First-principles data

Q: What does hybrid DFT (HSE06) give for a neutral N interstitial (N_i) in BaLaTi2O6 (P4/mmm) (30-atom simulation cell, with respect to the elemental phases) (remark: doubtful: it includes the strain energy of another functional's geometry)?
A: The defect formation energy is 2.63 eV.

Q: What does DFT (r2SCAN) give for a neutral Ru-on-Y antisite defect (Ru_Y) (next to 6 Rh and 2 Ru) in Y6RuRh5 (Cmmm) (36-atom simulation cell, with respect to the elemental phases)?
A: The defect formation energy is 3.55 eV.

Task: estimate the DFT (LDA) result for a neutral Cu interstitial (Cu_i) in CsRhSe2 (R3m) (28-atom simulation cell, with respect to the elemental phases) (remark: doubtful: it includes the strain energy of another functional's geometry).
Answer: defect formation energy 1.50 eV

Q: What does r2SCAN+rVV10 give for a neutral O vacancy (V_O) (site 1 of 3) in SrCaHf2O6 (Imm2) (30-atom simulation cell, with respect to the elemental phases)?
A: The defect formation energy is 7.17 eV.

Task: estimate the PET-OMAD-S (machine-learned potential) result for a neutral S vacancy (V_S) (site 1 of 2) in orthorhombic BaCu2S2 (40-atom simulation cell, with respect to the elemental phases).
Answer: defect formation energy 3.46 eV

Q: What does DFT (r2SCAN) give for a neutral In-on-Pd antisite defect (In_Pd) in Zr2Pd2Ag2InAl (P-4m2) (32-atom simulation cell, with respect to the elemental phases)?
A: The defect formation energy is 1.58 eV.

Q: What does r2SCAN+SOC give for a neutral Au vacancy (V_Au) in AuInSb (P3m1) (27-atom simulation cell, with respect to the elemental phases) (remark: doubtful: it includes the strain energy of another functional's geometry)?
A: The defect formation energy is 0.59 eV.

Q: What does SG4 give for a neutral Cu vacancy (V_Cu) (site 1 of 6) in Ag2Cu3In (P3m1) (48-atom simulation cell, with respect to the elemental phases) (remark: doubtful: it includes the strain energy of another functional's geometry)?
A: The defect formation energy is 0.77 eV.

Q: What does DFT (PBEsol) give for a neutral Br vacancy (site 2 of 2) in Tl2PdClBr3 (Amm2) (28-atom cell, from the pure elements)?
A: The defect formation energy is 2.14 eV.

Q: What does PET-OMAD-S (machine-learned potential) give for a neutral Nb vacancy (Vac_Nb) (next to 12 Nb and 2 V) in Nb7V (I4/mmm) (V-rich environment, 32 atoms per supercell)?
A: The defect formation energy is 2.67 eV.

Task: estimate the PET-OMat-S (machine-learned potential) result for a neutral Sb vacancy (site 2 of 2) in Ga7As5Sb2 (P1) (28-atom cell, from the pure elements).
Answer: defect formation energy 2.30 eV

Task: estimate the MACE-MPA-0 (machine-learned potential) result for a neutral In-on-Al antisite defect (In_Al) (site 1 of 2) in Sc2InAl2N5 (Imm2) (50-atom simulation cell, with respect to the elemental phases).
Answer: defect formation energy 3.10 eV

Task: estimate the MACE-MPA-0 (machine-learned potential) result for a neutral Sr vacancy (V_Sr) in SrAu3Ag2 (P6/mmm) (36-atom simulation cell, with respect to the elemental phases).
Answer: defect formation energy 2.54 eV

Q: What does hybrid DFT (HSE06) give for a neutral Cu vacancy in Cu3In7 (Im-3m) (40-atom cell, Cu-rich) (remark: doubtful: it includes the strain energy of another functional's geometry)?
A: The defect formation energy is 0.10 eV.

Q: What does r2SCAN+D3(BJ)-ATM give for a neutral Sb vacancy (V_Sb) in AlSbSe4 (C2/m) (36-atom simulation cell, with respect to the elemental phases) (remark: doubtful: it includes the strain energy of another functional's geometry)?
A: The defect formation energy is 2.99 eV.

Task: estimate the DFT (r2SCAN) result for a neutral In vacancy (V_In) (site 1 of 2) in In4Al3Sb7 (Imm2) (28-atom simulation cell, with respect to the elemental phases) (remark: doubtful).
Answer: defect formation energy 3.00 eV